DFT results

We ran HSE on RbCrS2O8 (space group P-3) (remark: doubtful: it includes the strain energy of another functional's geometry) and found that its energy of formation is -1.9 eV per atom. When TiPtNi₂Ge₂ (space group P4mm) is calculated with GGA-PBEsol, the elastic constant C33 is 290.9 GPa, the elastic constant C44 is 20.45 GPa, the Poisson's ratio (Hill average) is 0.408, the longitudinal speed of sound in a polycrystal is 4.729 km/s, the transverse speed of sound in a polycrystal is 1.864 km/s and the elastic Debye temperature is 263.5 K.